optB88-vdW//rev-vdW-DF2 predicts that Rh(211) with adsorbed SiH2Cl (remark: the same calculation in rev-vdW-DF2 missed its lab check; a bond is so stretched that an adsorbate may be little more than its pieces; some starts fell apart, so it may be short-lived) has an energy of formation from SiH4(g), HCl(g) and H2(g) of -2.98 eV. rev-vdW-DF2 gives Ru(10-11) with adsorbed CHCCHCCCH (remark: this method missed its lab check) a formation energy ΔE_f with respect to gaseous CH4 and H2 of 5.19 eV. HISS gives F on O's site in amorphous InGaZnO4 (mean over sites, Fermi level at the conduction band minimum, against ½F2 and ½O2) (remark: a learned potential made the glass; not checked against measurements; some sites trap no further electrons; some of its traps are shallow in r2SCAN, and may ionise in a larger cell) an E_f (q = -1) of 0.59 eV. r²SCAN+rVV10//rev-vdW-DF2 gives W(110) with adsorbed AlHF (remark: the same calculation in rev-vdW-DF2 missed its lab check) an E_f relative to Al(s) and HF(g) of -3.44 eV. optB88-vdW//rev-vdW-DF2 gives CH2N adsorbed on Mo/Si-terminated tetragonal MoSi2(110) (remark: the same calculation in rev-vdW-DF2 missed its lab check) an energy of formation from CH4(g), NH3(g) and H2(g) of 0.41 eV. RPBE//rev-vdW-DF2 gives IrF adsorbed on Ir(111) precovered with 3.9 CO per nm² (1.03 nm² cell) (remark: the same calculation in rev-vdW-DF2 missed its lab check on clean surfaces) an E_form (ref. Ir(s), HF(g), H2(g)) of 1.25 eV and a ΔΔE_ads vs. clean surface (positive = weaker binding) of 0.55 eV. rev-vdW-DF2 gives the C(CC)CCHCHCHCH ring adsorbed on Mo(111) (remark: this method missed its lab check) a formation energy ΔE_f with respect to gaseous CH4 and H2 of 7.02 eV. HSE06 (relaxed in HSE06) predicts that N2 as a molecular interstitial in an amorphous oxide with cation composition Ga:Zn = 5:1 (at a site beside a void where it rests at charge 0 as an N2 molecule, with N bonded to no metal, and N bonded to no metal, Fermi level at the conduction band minimum, against N2 gas) (remark: a learned potential made the glass; not checked against measurements; without dispersion; one site in one model) has an E_f (q = 0) of 1.27 eV.